Simulation summary

r2SCAN predicts that Te on Si's site next to interstitial O in diamond cubic Si (Fd-3m) (charge +1, Cs symmetry, local vibrational mode: the highest of 2, an asymmetric Si-O-Si stretch) has a harmonic wavenumber shift Δν on substituting ¹⁸O for ¹⁶O at the defect's oxygen site of -51.5 cm-1.

PBEsol on HSE06 geometries predicts that Hf on In's site next to a vacancy of In in InGaZnO4 (P2/m) (Ga and Zn ordered in rows, charge -1, spin 1/2, on the In site with 6 O at a mean 2.19 Å and the In site with 6 O at a mean 2.19 Å, about C1 symmetry, nucleus: In with 6 O at 2.09 to 2.27 Å, 2.23 Å from the atom with the most spin) (remark: the isotropic part lacks core polarization) has an indium-115 isotropic HFC constant of -83.9 MHz and a ¹¹⁵In anisotropic HF coupling A_aniso (A∥ = A_iso + 2A_aniso) of -1.69 MHz.

ωB97X-D3(BJ) predicts that gaseous W(NO)⁺ (quintet, cation of: nitrosyltungsten) (remark: a ground state's spin is unsure) has an energy of zero-point vibrations of 0.186 eV.

harmonic transition-state theory on r2SCAN+rVV10//rev-vdW-DF2 gives the decomposition of chemisorbed or physisorbed PH2 to surface-bound PH and H on Al/Rh-terminated RhAl(110) (remark: the same calculation in rev-vdW-DF2 missed its lab check on barriers) a log10 of the forward rate constant in s⁻¹ at 200 °C of 9.2, a log10 of the forward rate constant in s⁻¹ at 300 °C of 10.0, a log10 of the forward rate constant in s⁻¹ at 400 °C of 10.5 and a log10 kb (s⁻¹ per site, unit coverages) at 300 °C of 9.8.

rev-vdW-DF2 gives an adatom of O on free-standing monolayer ZrNCl (β) (remark: the same atoms are lower as another defect; not checked against measurements) an E_form (neutral, from O2 gas) of 1.21 eV.

HSE06 predicts that an adatom of O on free-standing monolayer 2H-MoSe2 (remark: the same atoms are lower as another defect; not checked against measurements) has an E_form (neutral, from O2 gas) of 0.54 eV.

r2SCAN+rVV10 with HSE06 band edges predicts that Ta substituting for Sn in tetragonal stannous oxide (with the pure elements as reservoirs) (remark: an unsure finite-size correction; not checked against measurements) has a defect formation energy E^f for a mid-gap Fermi level of -0.26 eV and a most stable charge state with the Fermi level at midgap of 2 e.

r2SCAN + transition-state theory with r2SCAN vibrations predicts that the Pt adatom on the Pt-terminated (101) surface of I4/mmm Pt2Si (ideal cut, lowest-energy termination) (remark: this method missed its lab check on pure metals' adatoms; this ideal face wouldn't be stable in equilibrium) has a log₁₀(D⊥ / cm² s⁻¹) of the defect at 300 °C, perpendicular to [010] of -8.2, a log10 surface mass diffusivity δD [cm³/s], stoichiometric crystal, across [010], 100 °C of -37.0, a log10 surface mass diffusivity δD [cm³/s], stoichiometric crystal, across [010], 300 °C of -27.4 and a log10 surface mass diffusivity δD [cm³/s], stoichiometric crystal, across [010], 400 °C of -24.7.

r2SCAN+rVV10//rev-vdW-DF2 gives the reaction Mo(NH2)Cl3* → MoCl3* + NH2* on Mo/N-terminated β-Mo2N(001) (remark: the same calculation in rev-vdW-DF2 missed its lab check; may include the slab's own magnetism) an activation energy from the adsorbed reactant of 1.35 eV.

PBEsol + transition-state theory with r2SCAN vibrations predicts that the Sc vacancy on the Sc/Si-terminated (001) surface of CrB-type ScSi (ideal cut) (remark: the same calculation in r2SCAN missed its lab check on pure metals' adatoms; a lower path may exist) has a log₁₀(D⊥ / cm² s⁻¹) of the defect at 300 °C, perpendicular to [100] of -25.7, a log10 surface mass diffusivity δD [cm³/s], stoichiometric crystal, across [100], 100 °C of -62.6, a log10 surface mass diffusivity δD [cm³/s], stoichiometric crystal, across [100], 300 °C of -43.8 and a log10 surface mass diffusivity δD [cm³/s], stoichiometric crystal, across [100], 400 °C of -38.6.

r2SCAN+rVV10 predicts that the band of the Si-O stretch of OH bonded to Hf and Si (mixed with the motion of the slab's own bonds; one mode per cell) at the reacting site after the step Hf-O-H* + ZrCl4 → Hf-O-ZrCl3* + HCl (earlier: HfCl4 binds at O-H and loses Cl as HCl, then H2O replaces the grafted group's Cl with OH, releasing HCl (three times)) on Q³ α-cristobalite SiO2(101) surface (4.9 SiOH nm⁻²) (1.6 nm² cell) (remark: the product may have lower forms) has an average length of the bonds undergoing the stretching vibration of 1.686 Å and a bond-projected interatomic force constant in Cartesian coordinates of 17.3 eV/Å².

transition-state theory on optB88-vdW//r2SCAN+rVV10 (no better than guessing on published processes) predicts that the initial uptake of RuO4 with no inhibitor on Mo(110), with half a layer of O in threefold hollows (2×1) versus amorphous SiO2 with 4.1 OH per nm² (precursor at 10 Pa) (remark: r2SCAN+rVV10 missed its lab check on sticking probabilities; first steps on ideal surfaces, not a film's selectivity; one patch of a glass that a learned potential made; the limits are for a further step that takes 1 s or no time; the slab has a lower form; this approach missed its lab check on selectivity; uptake on O-covered Mo may be too high) has a lower limit of log10 of the uptake rate on O-covered Mo over that on SiO2 (150 °C) of 10.1, a lower limit of log10 of the uptake rate on O-covered Mo over that on SiO2 (250 °C) of 9.0, a lower limit of log10 of the uptake rate on O-covered Mo over that on SiO2 (350 °C) of 8.2, a upper limit of log10 of the uptake rate on O-covered Mo over that on SiO2 (150 °C) of 22.2, a upper limit of log10 of the uptake rate on O-covered Mo over that on SiO2 (250 °C) of 21.1 and a upper limit of log10 of the uptake rate on O-covered Mo over that on SiO2 (350 °C) of 20.3.

PW6B95-D3(BJ)//ωB97X-D3(BJ) predicts that the gas-phase protolysis Ru(EtCp)(dmpd) + HCl → Ru(EtCp)Cl + Hdmpd (Hdmpd: 2,4-dimethyl-1,3-pentadiene, dmpd: 2,4-dimethylpentadienyl) (remark: the same calculation in ωB97M-V missed its lab check on transition metals' reaction enthalpies) has a molar reaction enthalpy ΔrH at T = 298 K of 101.6 kJ mol⁻¹.

r2SCAN on r2SCAN+rVV10 geometries predicts that reacted SiMe3(NHSiMe3) (split into C4H13NSi2 (on Ir) and 2 × CH3 (on Ir)) on bare Ir(111) (coverage 0.98 per nm²) (remark: other products may be lower) has a work function Φ of the adsorbate/substrate system of 3.91 eV.

ωB97M-V//r2SCAN+rVV10 gives MoO2Cl2 adsorbed on a full inhibitor layer of pyridine (bound by pyridine → pyridine*; 0.9 per nm²) on a-Al2O3 with a surface OH coverage of 7.2 per nm² (1.11 nm² cell) (remark: not checked against measurements; one patch of a glass that a learned potential made; the slab has a lower form) a molecular E_ads, negative for exothermic adsorption of -1.83 eV.

PBEsol + Boltzmann transport with a constant relaxation time predicts that LaMgGa (P-62m) (r2SCAN structure) (remark: the same calculation in r2SCAN missed its lab check on Hall coefficients for a constant mean free path; so anisotropic that a polycrystal's value can lie far from the mean) has an ordinary RH at 295 K (H ∥ a, low-field limit, negative if electron-like) of -49.7 ×10⁻¹⁰ m³/C, an ordinary weak-field Hall coefficient at 295 K with the field along the c axis (negative for electron-like carriers) of 82.9 ×10⁻¹⁰ m³/C and an ordinary Hall effect (OHE) coefficient averaged over orientations at 295 K (weak field, negative for electrons) of -5.51 ×10⁻¹⁰ m³/C.